Ga5N4As [#160], neutral N vacancy (site 4 of 4), 30-site supercell, all Δμ = 0 relative to the elemental phases by DFT (LDA) (remark: doubtful: it includes the strain energy of another functional's geometry) → formation energy 1.8 eV
Cd2Hg2SSe3 [Pm], neutral Hg vacancy (next to 4 Se), 32-atom cell, from the pure elements by DFT (LDA) (remark: doubtful: it includes the strain energy of another functional's geometry) → formation energy 2.6 eV
MgLiCl2Br [#11], neutral Mg vacancy, 30-site supercell, all Δμ = 0 relative to the elemental phases by LAK (remark: doubtful: it includes the strain energy of another functional's geometry) → formation energy 7.4 eV
ZnRh9Ti2 [#123], neutral Zn vacancy, 48-site supercell, all Δμ = 0 relative to the elemental phases by DFT-HSE06 (remark: doubtful: it includes the strain energy of another functional's geometry) → formation energy 2.9 eV
Al2Ir2Mn2VTa [#115], neutral vanadium-on-Mn antisite, 32-site supercell, all Δμ = 0 relative to the elemental phases by DFT-PBEsol → formation energy 0.7 eV
Al2In2BAs5 [#160], neutral In vacancy (site 1 of 2), 40-site supercell, all Δμ = 0 relative to the elemental phases by DFT-r2SCAN (remark: doubtful) → formation energy 2.5 eV
WNbTa2Si8 [#10], neutral Ta vacancy (site 1 of 2), 24-site supercell, all Δμ = 0 relative to the elemental phases by DFT-r2SCAN → formation energy 4.6 eV
sodium bifluoride [#58], neutral Na vacancy, 32-site supercell, all Δμ = 0 relative to the elemental phases by SevenNet-0 (machine-learned potential) → formation energy 4.6 eV
Co2Sb3 [#167], neutral native Sb interstitial, supercell size: 30 atoms, chemical potential limit: Co-rich by DFT-HSE06 (remark: doubtful: it includes the strain energy of another functional's geometry) → formation energy 2.1 eV
ordered In0.75Ga0.25Te0.375Se0.625 [#156], neutral In vacancy (site 4 of 6), 48-site supercell, all Δμ = 0 relative to the elemental phases by HSE06+D3(BJ) (remark: doubtful: it includes the strain energy of another functional's geometry) → formation energy 2.6 eV
AgBa2O6I [#148], neutral Ag vacancy, 40-site supercell, all Δμ = 0 relative to the elemental phases by DFT-HSE06 (remark: doubtful: it includes the strain energy of another functional's geometry) → formation energy 1.3 eV
CaPt3PdB [P6/mmm], neutral Pt-on-Pd antisite, 36-atom cell, from the pure elements by DFT-HSE06 (remark: doubtful: it includes the strain energy of another functional's geometry) → formation energy 0.0 eV
Cu5La [#216], neutral Cu vacancy (16-fold site), supercell size: 24 atoms, chemical potential limit: La-rich by SevenNet-l3i5 (machine-learned potential) → formation energy 0.2 eV
VTaC2 [P4mm], neutral Ta-on-V antisite (site 3 of 3), 48-atom cell, from the pure elements by DFT-r2SCAN → formation energy -0.4 eV
ZrTa3V8 [P3m1], neutral V vacancy (site 1 of 4), 36-atom cell, from the pure elements by DFT-r2SCAN → formation energy 2.5 eV
Y8PSe4S3 [#166], neutral P-on-Se antisite (site 1 of 2), 32-site supercell, all Δμ = 0 relative to the elemental phases by PET-OMat-S (machine-learned potential) → formation energy 0.2 eV
TaNb2WS8 [Imm2], neutral S vacancy (site 3 of 4), 24-atom cell, from the pure elements by rVV10 → formation energy 2.5 eV
Al4ZnNi2Hf [#139], neutral Hf vacancy, 32-site supercell, all Δμ = 0 relative to the elemental phases by DFT-HSE06 (remark: doubtful: it includes the strain energy of another functional's geometry) → formation energy 2.6 eV
CuMgAs [#156], neutral As vacancy (next to 6 Cu and 1 Mg), 54-site supercell, all Δμ = 0 relative to the elemental phases by PET-OMat-S (machine-learned potential) → formation energy 1.7 eV
Y2Mg3Si3N8 [#6], neutral N vacancy (site 1 of 6), 32-site supercell, all Δμ = 0 relative to the elemental phases by DFT (LDA) (remark: doubtful: it includes the strain energy of another functional's geometry) → formation energy 3.8 eV
RuIr3 [C2/m], neutral Ir vacancy (site 1 of 3), 32-atom cell, Ir-rich by DFT-HSE06 (remark: doubtful: it includes the strain energy of another functional's geometry) → formation energy 2.9 eV
SnPb6S7 [#71], neutral Pb vacancy (site 3 of 3), 28-site supercell, all Δμ = 0 relative to the elemental phases by MACE-MPA-0 (machine-learned potential) → formation energy 1.5 eV
ordered In0.875Ga0.125Se0.875S0.125 [#6], neutral In vacancy (site 6 of 7), 32-site supercell, all Δμ = 0 relative to the elemental phases by r2SCAN+D3(BJ) → formation energy 2.7 eV
Sr2SbSnAs [#2], neutral Sb vacancy, 30-site supercell, all Δμ = 0 relative to the elemental phases by r2SCAN+SOC (remark: doubtful: it includes the strain energy of another functional's geometry) → formation energy 1.7 eV